- TaCu2Al in P4mm: PET-OMat-S (machine-learned potential) K_0 145 GPa
- LaBiGa2O6 in R32: RPBE E_f -1.92 eV/atom
- MoW3 in Fm-3m, (001) plane strained biaxially by +2%: optB88-vdW E(ε) − E(0) 20.74 meV atom⁻¹, direction-averaged in-plane stress σ_ip (positive for tension) 10.14 GPa
- Ti4S7Te in R3m: MACE-MPA-0 (machine-learned potential) C44 24.85 GPa
- AuCuSn2 in P-3m1, uniaxial [1-100] strain of -3%: DFT-PBE (remark: doubtful) E(ε) − E(0) 2.263 meV atom⁻¹
- SeMoO6 in P4/mmm, under 2.5 GPa pressure: DFT (r2SCAN) mean atomic volume 12.5 Å³/atom
- ScRuFe2O6 in R3: DFT-PBEsol magnetic moment 0.10 μ_B/atom
- TaWMo2Se8 in P-6m2: GFN1-xTB (tight binding) (remark: without LO-TO splitting) highest Γ-point phonon frequency 300 cm-1
- Ta4Nb2N3 in Cm, (001) plane strained biaxially by +1%: DFT (r2SCAN) longest center-to-vertex distance in the Ta coordination polyhedron 2.170 angstrom, ε_zz (z normal to the (001) plane) -0.823 %
- Li2BiNbS6 in R-3, on the lattice of Li2TaNbS6: DFT-PBE theoretical electronic band gap 0.00 eV
- Au2ZnSnSe4 in I-42m: MACE-MPA-0 (machine-learned potential) mean atomic volume 27.0 Å³/atom
- CrMoC2 in R-3m: DFT (r2SCAN) magnetic moment 0.47 μ_B/atom